DFT results

MgCd2TeSe2 [I-4m2], (110) surface | r²SCAN+rVV10 | surface energy 0.58 J/m2